crystal, system, method, remark, result
amorphous In-Ga mixed oxide with a molar In-to-Ga ratio of 1:1, "O atom (bonded to 3 In and 1 Ga at 1.84 to 2.30 Å), sample 3, generated by quenching, no defect introduced", r2SCAN, such values missed their lab check; a learned potential made the glass, ¹⁷O C_Q -2.12 MHz; η (EFG) 0.02
amorphous In-Ga-Zn oxide (In:Ga:Zn = 2:3:1), "O atom (bonded to 2 In and 1 Zn; to 2 In, 1 Ga and 1 Zn without the defect; 2.61 Å from the defect) at an O vacancy holding one H (charge -1; as H on metal; the missing O was bonded to 2 In, 1 Ga and 1 Zn; nearest metals In at 1.5 Å, In at 1.8 Å, In at 2.6 Å, In at 2.8 Å and Ga at 3.4 Å)", HSE06 on r2SCAN geometries, "such values missed their lab check; a learned potential made the glass; metals trap two of the electrons, and in HSE06 such forms are almost never as stable as charge +1", ¹⁷O C_Q 4.76 MHz
amorphous InGaZnO4 (cooled at 270 K/ps), "O atom (bonded to 1 In, 1 Ga and 1 Zn; to 1 In, 1 Ga and 2 Zn without the defect; 3.05 Å from the defect) at an O vacancy (charge +2; the missing O was bonded to 1 In and 2 Zn; nearest metals Zn at 1.9 Å, Zn at 2.3 Å, In at 2.4 Å, Zn at 3.3 Å and In at 3.3 Å)", HSE06 on r2SCAN geometries, such values missed their lab check; a learned potential made the glass, ¹⁷O C_Q -5.36 MHz
amorphous 1:1:2 indium-gallium-zinc oxide, "O atom (bonded to 1 In and 3 Zn; 3.32 Å from the defect) at an O vacancy (charge 0; the missing O was bonded to 1 Ga and 2 Zn; nearest metals Ga at 1.5 Å, Zn at 1.6 Å, Zn at 1.7 Å, Zn at 3.2 Å and Ga at 3.3 Å)", r2SCAN, such values missed their lab check; a learned potential made the glass, ¹⁷O C_Q -3.08 MHz; η (EFG) 0.56
amorphous 2:1:1 indium-gallium-zinc oxide, "O atom (bonded to 2 In and 1 Ga; 3.34 Å from the defect) at an O vacancy (charge 0; the missing O was bonded to 2 In and 1 Ga; nearest metals In at 1.6 Å, In at 1.8 Å, In at 2.7 Å, Ga at 2.8 Å and Ga at 3.4 Å)", LAK on r2SCAN geometries, such values missed their lab check; a learned potential made the glass, ¹⁷O C_Q 5.63 MHz
amorphous In-Ga mixed oxide with a molar In-to-Ga ratio of 1:2, "O atom (bonded to 3 Ga at 1.86 to 1.92 Å), sample 1, generated by quenching, no defect introduced", LAK on r2SCAN geometries, such values missed their lab check; a learned potential made the glass, ¹⁷O C_Q 4.58 MHz
amorphous In-Zn mixed oxide with a molar In-to-Zn ratio of 1:2, "O atom (bonded to 1 In and 3 Zn; 3.67 Å from the defect) at an O vacancy (charge +2; the missing O was bonded to 3 In and 2 Zn; nearest metals Zn at 2.2 Å, In at 2.4 Å, In at 2.4 Å, Zn at 2.4 Å and In at 2.6 Å)", LAK on r2SCAN geometries, such values missed their lab check; a learned potential made the glass, ¹⁷O C_Q 2.11 MHz
amorphous In-Zn oxide (In:Zn = 1:3), "O atom (bonded to 5 Zn; to 4 Zn without the defect; 2.64 Å from the defect) at an O vacancy (charge 0; the missing O was bonded to 1 In and 3 Zn; nearest metals Zn at 1.7 Å, In at 1.9 Å, Zn at 1.9 Å, Zn at 2.2 Å and Zn at 3.0 Å)", LAK on r2SCAN geometries, such values missed their lab check; a learned potential made the glass; it may ionize in a larger cell, ¹⁷O C_Q -2.74 MHz